DFT results

With r2SCAN+rVV10, we obtain for polar orthorhombic (Pca21) Hf0.5Zr0.5O2 with Se on 6.25% of the anion sites (stress-free, one quasi-random Hf16Zr16O60Se4 cell) (remark: not checked against measurements) a computed band gap (counting any defect levels) of 2.17 eV.
With rev-vdW-DF2, we obtain for a bilayer of GaSe-type GaInS2 (S-Ga-In-S from the bottom) in AbbA BaaB stacking (sites labeled bottom to top, uppercase for anions and lowercase for cations) (remark: not checked against measurements) a computed band gap of 1.34 eV.
With HSE06 on r2SCAN+rVV10 geometries, we obtain for Hf0.5Zr0.5O2 + 18.8 at.% Eu (cation basis), orthorhombic Pbca, antipolar, with 4.69% of O sites empty to balance the dopant charge (fully relaxed, single Hf13Zr13Eu6O61 SQS) (remark: not checked against measurements; the antipolar phase is strongly distorted; a more distorted form of the stress-free antipolar phase is lower; 4f levels left out) a computed band gap (counting any defect levels) of 5.32 eV.
With DFT-HSE06, we obtain for polar orthorhombic (Pca21) HfO2 with Mg on 3.12% of the cation sites and Mo on 3.12% of the cation sites (fully relaxed, single Hf30MgMoO64 SQS) (remark: not checked against measurements) a computed band gap (counting any defect levels) of 3.22 eV.
Calculations on a 3-layer stack of α-In2Se3-type In2S3 (fourfold side down) in AbBcA BaAcB AbBcA stacking (sites labeled bottom to top, uppercase for anions and lowercase for cations) with r2SCAN+rVV10 (remark: not checked against measurements; rough, as the gap is nearly or fully closed; a negative gap means that bands overlap) yield a computed band gap of -0.04 eV.
With HSE06 on r2SCAN+rVV10 geometries, we obtain for polar orthorhombic (Pca21) ZrO2 with Lu on 6.25% of the cation sites and compensating vacancies on 1.56% of the O sites ((111) film at 0% biaxial strain, one quasi-random Zr30Lu2O63 cell, uniform polarization reversal with oxygen crossing the cation planes, through Pbcm) a computed band gap (at the transition state) of 4.65 eV.
Calculations on lanthanum-doped ZrO2 in the polar Pca2_1 phase, La on 6.25% of cation sites with compensating V_O on 1.56% of O sites (Zr30La2O63 SQS supercell, one configuration, matched to the polar phase's (111) plane at -1% biaxial strain, own lowest-energy orientation) with HSE06 on r2SCAN+rVV10 geometries (remark: not checked against measurements) yield a computed band gap (counting any defect levels) of 4.90 eV.
Calculations on the nonpolar orthorhombic Pbcn polymorph of Hf0.5Zr0.5O2 at cation fractions of 3.12% Ge and 3.12% Ti (fully relaxed, single Hf15Zr15GeTiO64 SQS) with HSE06 on r2SCAN+rVV10 geometries (remark: not checked against measurements) yield a computed band gap (counting any defect levels) of 5.26 eV.
With HSE06 on r2SCAN+rVV10 geometries, we obtain for barium-doped Hf0.5Zr0.5O2 in the polar Pca2_1 phase, Ba on 6.25% of cation sites with compensating V_O on 3.12% of O sites (Hf15Zr15Ba2O62 SQS supercell, one configuration, matched to the polar phase's (001) plane at 0% biaxial strain, own lowest-energy orientation) (remark: not checked against measurements) a computed band gap (counting any defect levels) of 5.32 eV.
Calculations on a bilayer of GaSe-type Ga2SSe (Se-Ga-Ga-S from the bottom) on PtSe2 in AbC BaaB stacking (stacking listed bottom to top, anions in uppercase, layers strained to a common in-plane lattice constant) with HSE06 on r2SCAN+rVV10 geometries (remark: not checked against measurements) yield a computed band gap of 1.84 eV.
With DFT (LDA), we obtain for planar-constrained hexagonal h-AlN with 16.7% of the cations replaced by Ca and 16.7% by Ti (lattice-matched in plane to wurtzite (0001), biaxially strained by +2%, one SQS supercell (Al32Ca8Ti8N48)) (remark: the same calculation in HSE06 missed its lab check) a computed band gap (counting any defect levels) of 0.39 eV.
With HSE06 on r2SCAN+rVV10 geometries, we obtain for a CuInP2S6-type monolayer of AgGaP2Se6 (relaxed from a polar start) (remark: not checked against measurements; it has no polar well) a computed band gap of 1.84 eV.
Calculations on TiO2 (anatase, 16 f.u.) with Y on 1 of the Ti sites and 1 Li in interstitial positions (lowest-energy config. found, stress σ = 0, s.g. P1) with HSE06 on r2SCAN+rVV10 geometries (remark: not checked against measurements) yield a computed band gap of 3.59 eV.
Calculations on t-Hf0.5Zr0.5O2:Li (P42/nmc) with 6.25% Li on the cation sublattice and 4.69% charge-compensating V_O on the O sublattice (fully relaxed, single Hf15Zr15Li2O61 SQS) with DFT (LDA) (remark: not checked against measurements; the tetragonal cell is distorted, and is tetragonal only on average; the atoms moved further after the cell was relaxed, which leaves some stress; nearer to cubic than to tetragonal) yield a computed band gap (counting any defect levels) of 3.92 eV.
With HSE06 on r2SCAN+rVV10 geometries, we obtain for polar orthorhombic (Pca21) ZrO2 with Ba on 6.25% of the cation sites and Nb on 12.5% of the cation sites (σ = 0, Zr26Nb4Ba2O64 SQS (one configuration), homogeneous P reversal through P4_2/nmc) a computed band gap (at the transition state) of 4.21 eV.
With DFT-HSE06, we obtain for t-HfO2:Ho (P42/nmc) with 18.8% Ho on the cation sublattice and 4.69% charge-compensating V_O on the O sublattice (fully relaxed, single Hf26Ho6O61 SQS) (remark: not checked against measurements; the tetragonal cell is distorted, and is tetragonal only on average; nearer to cubic than to tetragonal; 4f levels left out) a computed band gap (counting any defect levels) of 5.89 eV.
Calculations on 1L AlInSe3 (α-In2Se3 prototype, bottom→top Se-Al-Se-In-Se) (reversed polarity (4-fold metal at top), cell clamped to the polar one (4-fold metal at bottom)) with DFT-r2SCAN (remark: not checked against measurements) yield a computed band gap of 1.75 eV.
With HSE06 on r2SCAN+rVV10 geometries, we obtain for neodymium-doped ZrO2 in the polar Pca2_1 phase, Nd on 6.25% of cation sites with compensating V_O on 1.56% of O sites (Zr30Nd2O63 SQS supercell, one configuration, matched to the polar phase's (001) plane at 0% biaxial strain, own lowest-energy orientation) (remark: not checked against measurements; 4f levels left out) a computed band gap (counting any defect levels) of 4.82 eV.
Calculations on Be-substituted wurtzite Zn0.67Mg0.33O (4.17% cation-site substitution) (fully relaxed, single Zn30Mg16Be2O48 SQS) with r2SCAN+rVV10 (remark: the same calculation in HSE06 missed its lab check) yield a computed band gap (counting any defect levels) of 2.14 eV.
With HSE06 on r2SCAN+rVV10 geometries, we obtain for antipolar orthorhombic (Pbca) Hf0.75Zr0.25O2 with Mg on 6.25% of the cation sites and compensating vacancies on 3.12% of the O sites (stress-free, one quasi-random Hf23Zr7Mg2O62 cell) (remark: not checked against measurements) a computed band gap (counting any defect levels) of 5.43 eV.
With DFT-HSE06, we obtain for polar orthorhombic (Pca21) ZrO2 with Ca on 6.25% of the cation sites and Ta on 12.5% of the cation sites (fully relaxed, single Zr26Ta4Ca2O64 SQS) (remark: not checked against measurements) a computed band gap (counting any defect levels) of 5.23 eV.
With HSE06 on r2SCAN+rVV10 geometries, we obtain for vacancy-compensated P42/nmc HfO2 with 6.25 cation% Sr and 3.12% of the O sites empty (dopants filling adjacent cation layers in sequence, layer normal along c of the polar phase) (σ = 0, Hf30Sr2O62 supercell) (remark: not checked against measurements; the tetragonal cell is distorted, and is tetragonal only on average) a computed band gap (counting any defect levels) of 5.78 eV.
Calculations on wurtzite-structure ZnO containing 4.17 at.% lithium and 4.17 at.% scandium relative to total cations (fully relaxed, single Zn44Li2Sc2O48 SQS) with HSE06 on r2SCAN+rVV10 geometries (remark: this method missed its lab check) yield a computed band gap (counting any defect levels) of 2.69 eV.
Calculations on Mg/Ta-codoped ZrO2 in the antipolar Pbca phase, 6.25 cation% Mg and 12.5 cation% Ta (fully relaxed, single Zr26Ta4Mg2O64 SQS) with HSE06 on r2SCAN+rVV10 geometries (remark: not checked against measurements) yield a computed band gap (counting any defect levels) of 4.79 eV.
Calculations on t-phase ZrO2 (space group P42/nmc) with 3.12 cation% Mg and 6.25 cation% Ta (fully relaxed, single Zr29Ta2MgO64 SQS) with HSE06 on r2SCAN+rVV10 geometries (remark: not checked against measurements) yield a computed band gap (counting any defect levels) of 5.55 eV.
With DFT (LDA), we obtain for N-doped monoclinic HfO2 (P21/c) with N on 3.12% of anion sites and charge-compensating vacancies on 1.56% of O sites (sharing the in-plane lattice of the polar phase's (001) film at 0% biaxial strain, in the orientation where its own energy is lowest, Hf32O61N2 computational cell) (remark: not checked against measurements) a computed band gap (counting any defect levels) of 3.50 eV.
With r2SCAN+rVV10, we obtain for rock salt Zn0.67Mg0.33O with Ca on 16.7% of the cation sites (stress-free, one quasi-random Zn24Mg16Ca8O48 cell) (remark: the same calculation in HSE06 missed its lab check) a computed band gap (counting any defect levels) of 2.72 eV.
With r2SCAN+rVV10, we obtain for the nonpolar orthorhombic Pbcn polymorph of HfO2 at cation fractions of 6.25% Ba and 12.5% Nb (fully relaxed, single Hf26Nb4Ba2O64 SQS) (remark: not checked against measurements) a computed band gap (counting any defect levels) of 3.45 eV.
Calculations on a parallel-aligned van der Waals bilayer of WSi2N4 with an AbBcBbA bottom layer and a BcCaCcB top layer (out-of-plane pressure of 1 GPa, stacking labeled bottom to top, anions in uppercase) with HSE06 on r2SCAN+rVV10 geometries (remark: not checked against measurements) yield a computed band gap of 2.55 eV.
With DFT-HSE06, we obtain for cation-anion co-doped m-Hf0.5Zr0.5O2 (P21/c), Y on 12.5% of cation sites, F on 6.25% of anion sites (fully relaxed, single Hf14Zr14Y4O60F4 SQS) (remark: not checked against measurements) a computed band gap (counting any defect levels) of 5.63 eV.
With DFT-PBEsol, we obtain for tetragonal (P42/nmc) ZrO2 with Ba on 6.25% of the cation sites and W on 6.25% of the cation sites (stress-free, one quasi-random Zr28Ba2W2O64 cell) (remark: not checked against measurements; the tetragonal cell is distorted, and is tetragonal only on average) a computed band gap (counting any defect levels) of 2.94 eV.
With HSE06 on r2SCAN+rVV10 geometries, we obtain for Hf0.5Zr0.5O2 + 12.5 at.% Ho (cation basis), orthorhombic Pbca, antipolar, with 3.12% of O sites empty to balance the dopant charge (fully relaxed, single Hf14Zr14Ho4O62 SQS) (remark: not checked against measurements; 4f levels left out) a computed band gap (counting any defect levels) of 5.32 eV.